r2SCAN+rVV10 predicts that wurtzite AlN with Lu on 8.33% of the cation sites ((0001) film at -3% biaxial strain, one quasi-random Al44Lu4N48 cell, single domain) (remark: not checked against measurements) has an elastic tensor component C11 of 415 GPa, an elastic tensor component C12 of 180 GPa, an elastic tensor component C13 of 125 GPa, an elastic tensor component C33 of 409 GPa and an elastic tensor component C44 of 96 GPa. PBEsol gives wurtzite AlN with 8.33% Mg and 8.33% Hf on the cation sublattice ((0001) film, equibiaxial strain +3%, one SQS realization (Al40Mg4Hf4N48), single polarization domain) (remark: not checked against measurements) an elastic tensor component C11 of 294 GPa, an elastic tensor component C12 of 107 GPa, an elastic tensor component C13 of 114 GPa, an elastic tensor component C33 of 188 GPa and an elastic tensor component C44 of 115 GPa. r2SCAN+rVV10 gives wurtzite-phase GaN in which 2.08% vacancies on the cation sublattice are compensated by 2.08% vacancies on the nitrogen sublattice (unstrained single-domain Ga47N47 supercell) an elastic tensor component C11 of 332 GPa, an elastic tensor component C12 of 126 GPa, an elastic tensor component C13 of 91 GPa, an elastic tensor component C33 of 364 GPa and an elastic tensor component C44 of 87 GPa. r²SCAN predicts that wurtzite ZnO with Na on 4.17% of the cation sites and In on 4.17% of the cation sites (stress-free, one quasi-random Zn44Na2In2O48 cell, single domain) (remark: not checked against measurements) has an elastic tensor component C11 of 198 GPa, an elastic tensor component C12 of 122 GPa, an elastic tensor component C13 of 108 GPa, an elastic tensor component C33 of 198 GPa and an elastic tensor component C44 of 36 GPa. HSE06 gives wurtzite AlN with 16.7% Mg and 16.7% Ge on the cation sublattice (zero stress, single Al32Mg8Ge8N48 SQS, monodomain state) (remark: not checked against measurements) an elastic tensor component C11 of 360 GPa, an elastic tensor component C12 of 129 GPa, an elastic tensor component C13 of 101 GPa, an elastic tensor component C33 of 342 GPa and an elastic tensor component C44 of 107 GPa. PBEsol gives Hf0.5Zr0.5O2 (Pca2₁) doped with Sn at 6.25% of the cation sublattice (biaxially strained (0%) (111) film, one Hf15Zr15Sn2O64 special quasi-random supercell, monodomain state, direction 1 the long axis and direction 3 the polar axis, with P measured from fluorite) (remark: not checked against measurements) an elastic tensor component C11 of 347 GPa, an elastic tensor component C22 of 380 GPa, an elastic tensor component C33 of 368 GPa, an elastic tensor component C23 of 123 GPa, an elastic tensor component C13 of 99 GPa and an elastic tensor component C12 of 137 GPa. r2SCAN+rVV10 gives wurtzite AlN with 8.33% Mg and 8.33% Si on the cation sublattice ((0001) film, equibiaxial strain -1%, one SQS realization (Al40Mg4Si4N48), single polarization domain) (remark: not checked against measurements) an elastic tensor component C11 of 411 GPa, an elastic tensor component C12 of 151 GPa, an elastic tensor component C13 of 108 GPa, an elastic tensor component C33 of 391 GPa and an elastic tensor component C44 of 113 GPa. r²SCAN gives AlN (wurtzite), B content 4.17% of cation sites ((0001) film, equibiaxial strain -3%, one SQS realization (Al46B2N48), single polarization domain) (remark: not checked against measurements) an elastic tensor component C11 of 478 GPa, an elastic tensor component C12 of 188 GPa, an elastic tensor component C13 of 113 GPa, an elastic tensor component C33 of 477 GPa and an elastic tensor component C44 of 113 GPa. r2SCAN+rVV10 predicts that GaN (wurtzite), Y content 33.3% of cation sites ((0001) film, equibiaxial strain -3%, one SQS realization (Ga32Y16N48), single polarization domain) (remark: not checked against measurements) has an elastic tensor component C11 of 234 GPa, an elastic tensor component C12 of 130 GPa, an elastic tensor component C13 of 127 GPa, an elastic tensor component C33 of 267 GPa and an elastic tensor component C44 of 39 GPa. r²SCAN predicts that wurtzite GaN with 16.7% Ca and 16.7% Ti on the cation sublattice ((0001) film, equibiaxial strain 0%, one SQS realization (Ga32Ca8Ti8N48), single polarization domain) (remark: not checked against measurements) has an elastic tensor component C11 of 260 GPa, an elastic tensor component C12 of 125 GPa, an elastic tensor component C13 of 106 GPa, an elastic tensor component C33 of 240 GPa and an elastic tensor component C44 of 69 GPa. r²SCAN gives wurtzite ZnO with Ca on 4.17% of the cation sites (stress-free, one quasi-random Zn46Ca2O48 cell, single domain) (remark: not checked against measurements) an elastic tensor component C11 of 203 GPa, an elastic tensor component C12 of 126 GPa, an elastic tensor component C13 of 112 GPa, an elastic tensor component C33 of 204 GPa and an elastic tensor component C44 of 37 GPa. HSE06 predicts that GaN (wurtzite), Lu content 8.33% of cation sites (zero stress, single Ga44Lu4N48 SQS, monodomain state) (remark: not checked against measurements) has an elastic tensor component C11 of 333 GPa, an elastic tensor component C12 of 133 GPa, an elastic tensor component C13 of 107 GPa, an elastic tensor component C33 of 339 GPa and an elastic tensor component C44 of 92 GPa. r2SCAN+rVV10 gives orthorhombic (oIII, Pca2_1) Hf0.75Zr0.25O2 with 3.12% of its oxygen sites left vacant without charge compensation (fully relaxed, one Hf24Zr8O62 special quasirandom structure (SQS), single-domain, x_1 along the long axis and x_3 along P, with P referenced to fluorite) (remark: not checked against measurements) an elastic tensor component C11 of 392 GPa, an elastic tensor component C22 of 395 GPa, an elastic tensor component C33 of 365 GPa, an elastic tensor component C23 of 126 GPa, an elastic tensor component C13 of 115 GPa and an elastic tensor component C12 of 155 GPa. LDA predicts that wurtzite GaN with Be on 8.33% of the cation sites and Si on 8.33% of the cation sites (stress-free, one quasi-random Ga40Be4Si4N48 cell, single domain) (remark: not checked against measurements) has an elastic tensor component C11 of 376 GPa, an elastic tensor component C12 of 137 GPa, an elastic tensor component C13 of 99 GPa, an elastic tensor component C33 of 409 GPa and an elastic tensor component C44 of 100 GPa. PBEsol predicts that wurtzite GaN with Mg on 12.5% of the cation sites and Si on 12.5% of the cation sites (stress-free, one quasi-random Ga36Mg6Si6N48 cell, single domain) (remark: not checked against measurements) has an elastic tensor component C11 of 325 GPa, an elastic tensor component C12 of 123 GPa, an elastic tensor component C13 of 94 GPa, an elastic tensor component C33 of 348 GPa and an elastic tensor component C44 of 88 GPa. LDA gives Ga-doped polar orthorhombic Hf0.5Zr0.5O2 (Pca2₁) with Ga on 6.25% of cation sites and charge-compensating vacancies on 1.56% of O sites (biaxially strained (-3%) (001) film, one Hf15Zr15Ga2O63 special quasi-random supercell, monodomain state, direction 1 the long axis and direction 3 the polar axis, with P measured from fluorite) (remark: not checked against measurements) an elastic tensor component C11 of 456 GPa, an elastic tensor component C22 of 419 GPa, an elastic tensor component C33 of 452 GPa, an elastic tensor component C23 of 174 GPa, an elastic tensor component C13 of 152 GPa and an elastic tensor component C12 of 228 GPa. r2SCAN+rVV10 gives Al-doped polar orthorhombic ZrO2 (Pca2₁) with Al on 6.25% of cation sites and charge-compensating vacancies on 1.56% of O sites (fully relaxed, one Zr30Al2O63 special quasirandom structure (SQS), single-domain, x_1 along the long axis and x_3 along P, with P referenced to fluorite) (remark: not checked against measurements) an elastic tensor component C11 of 319 GPa, an elastic tensor component C22 of 381 GPa, an elastic tensor component C33 of 391 GPa, an elastic tensor component C23 of 131 GPa, an elastic tensor component C13 of 100 GPa and an elastic tensor component C12 of 127 GPa. r²SCAN gives ZnO (wurtzite), Mg content 66.7% of cation sites ((0001) film, equibiaxial strain +1%, one SQS realization (Mg32Zn16O48), single polarization domain) (remark: not checked against measurements) an elastic tensor component C11 of 200 GPa, an elastic tensor component C12 of 107 GPa, an elastic tensor component C13 of 101 GPa, an elastic tensor component C33 of 139 GPa and an elastic tensor component C44 of 56 GPa. r2SCAN+rVV10 gives polar orthorhombic (Pca21) Hf0.5Zr0.5O2 with Ho on 6.25% of the cation sites and compensating vacancies on 1.56% of the O sites (stress-free, one quasi-random Hf15Zr15Ho2O63 cell, single domain, axis 1 the long one and 3 along the polarization as counted from fluorite) (remark: not checked against measurements) an elastic tensor component C11 of 375 GPa, an elastic tensor component C22 of 385 GPa, an elastic tensor component C33 of 379 GPa, an elastic tensor component C23 of 127 GPa, an elastic tensor component C13 of 117 GPa and an elastic tensor component C12 of 150 GPa. r2SCAN+rVV10 predicts that GaN (wurtzite), La content 8.33% of cation sites ((0001) film, equibiaxial strain -3%, one SQS realization (Ga44La4N48), single polarization domain) (remark: not checked against measurements) has an elastic tensor component C11 of 338 GPa, an elastic tensor component C12 of 169 GPa, an elastic tensor component C13 of 122 GPa, an elastic tensor component C33 of 381 GPa and an elastic tensor component C44 of 71 GPa. LDA predicts that wurtzite AlN with 4.17% B and 4.17% La on the cation sublattice (zero stress, single Al44B2La2N48 SQS, monodomain state) (remark: not checked against measurements) has an elastic tensor component C11 of 359 GPa, an elastic tensor component C12 of 144 GPa, an elastic tensor component C13 of 117 GPa, an elastic tensor component C33 of 354 GPa and an elastic tensor component C44 of 102 GPa. r²SCAN gives yttrium-doped wurtzite ZnO (8.33% of the cation sites) with 4.17% compensating cation vacancies (zero stress, single Zn42Y4O48 SQS, monodomain state) (remark: not checked against measurements) an elastic tensor component C11 of 165 GPa, an elastic tensor component C12 of 101 GPa, an elastic tensor component C13 of 93 GPa, an elastic tensor component C33 of 185 GPa and an elastic tensor component C44 of 35 GPa. LDA predicts that GaN (wurtzite), Lu content 8.33% of cation sites ((0001) film, equibiaxial strain +1%, one SQS realization (Ga44Lu4N48), single polarization domain) (remark: not checked against measurements) has an elastic tensor component C11 of 318 GPa, an elastic tensor component C12 of 126 GPa, an elastic tensor component C13 of 107 GPa, an elastic tensor component C33 of 326 GPa and an elastic tensor component C44 of 90 GPa. r²SCAN gives Y-doped polar orthorhombic Hf0.5Zr0.5O2 (Pca2₁) with Y on 6.25% of cation sites and charge-compensating vacancies on 1.56% of O sites (biaxially strained (-1%) (001) film, one Hf15Zr15Y2O63 special quasi-random supercell, monodomain state, direction 1 the long axis and direction 3 the polar axis, with P measured from fluorite) (remark: not checked against measurements) an elastic tensor component C11 of 394 GPa, an elastic tensor component C22 of 392 GPa, an elastic tensor component C33 of 400 GPa, an elastic tensor component C23 of 137 GPa, an elastic tensor component C13 of 123 GPa and an elastic tensor component C12 of 167 GPa. r2SCAN+rVV10 gives ZrO2 (Pca2₁) doped with Ti at 6.25% of the cation sublattice (fully relaxed, one Zr30Ti2O64 special quasirandom structure (SQS), single-domain, x_1 along the long axis and x_3 along P, with P referenced to fluorite) (remark: not checked against measurements) an elastic tensor component C11 of 318 GPa, an elastic tensor component C22 of 369 GPa, an elastic tensor component C33 of 362 GPa, an elastic tensor component C23 of 110 GPa, an elastic tensor component C13 of 79 GPa and an elastic tensor component C12 of 112 GPa. r²SCAN gives GaN (wurtzite), Sc content 16.7% of cation sites ((0001) film, equibiaxial strain +2%, one SQS realization (Ga40Sc8N48), single polarization domain) (remark: not checked against measurements) an elastic tensor component C11 of 290 GPa, an elastic tensor component C12 of 113 GPa, an elastic tensor component C13 of 103 GPa, an elastic tensor component C33 of 268 GPa and an elastic tensor component C44 of 91 GPa. r²SCAN gives wurtzite AlN with 25% Mg and 25% Sn on the cation sublattice (zero stress, single Al24Mg12Sn12N48 SQS, monodomain state) (remark: not checked against measurements) an elastic tensor component C11 of 295 GPa, an elastic tensor component C12 of 114 GPa, an elastic tensor component C13 of 93 GPa, an elastic tensor component C33 of 277 GPa and an elastic tensor component C44 of 86 GPa. r²SCAN predicts that wurtzite AlN with 16.7% Zn and 16.7% Si on the cation sublattice ((0001) film, equibiaxial strain -3%, one SQS realization (Al32Zn8Si8N48), single polarization domain) (remark: not checked against measurements) has an elastic tensor component C11 of 441 GPa, an elastic tensor component C12 of 180 GPa, an elastic tensor component C13 of 113 GPa, an elastic tensor component C33 of 464 GPa and an elastic tensor component C44 of 101 GPa. LDA predicts that Sr-doped polar orthorhombic ZrO2 (Pca2₁) with Sr on 3.12% of cation sites and charge-compensating vacancies on 1.56% of O sites (biaxially strained (+1%) (001) film, one Zr31SrO63 special quasi-random supercell, monodomain state, direction 1 the long axis and direction 3 the polar axis, with P measured from fluorite) (remark: not checked against measurements) has an elastic tensor component C11 of 347 GPa, an elastic tensor component C22 of 362 GPa, an elastic tensor component C33 of 342 GPa, an elastic tensor component C23 of 117 GPa, an elastic tensor component C13 of 113 GPa and an elastic tensor component C12 of 133 GPa. PBEsol gives polar orthorhombic (Pca21) HfO2 with Al on 6.25% of the cation sites and Ta on 6.25% of the cation sites ((001) film at -2% biaxial strain, one quasi-random Hf28Al2Ta2O64 cell, single domain, axis 1 the long one and 3 along the polarization as counted from fluorite) (remark: not checked against measurements) an elastic tensor component C11 of 436 GPa, an elastic tensor component C22 of 399 GPa, an elastic tensor component C33 of 409 GPa, an elastic tensor component C23 of 150 GPa, an elastic tensor component C13 of 132 GPa and an elastic tensor component C12 of 187 GPa. r2SCAN+rVV10 predicts that wurtzite Zn0.67Mg0.33O with La on 12.5% of the cation sites and compensating vacancies on 6.25% of the cation sites (stress-free, one quasi-random Zn23Mg16La6O48 cell, single domain) (remark: not checked against measurements) has an elastic tensor component C11 of 149 GPa, an elastic tensor component C12 of 88 GPa, an elastic tensor component C13 of 79 GPa, an elastic tensor component C33 of 155 GPa and an elastic tensor component C44 of 33 GPa. r²SCAN predicts that wurtzite Al0.75Sc0.25N with Mg on 4.17% of the cation sites and Si on 4.17% of the cation sites (stress-free, one quasi-random Al32Sc12Si2Mg2N48 cell, single domain) (remark: not checked against measurements) has an elastic tensor component C11 of 325 GPa, an elastic tensor component C12 of 144 GPa, an elastic tensor component C13 of 125 GPa, an elastic tensor component C33 of 246 GPa and an elastic tensor component C44 of 104 GPa.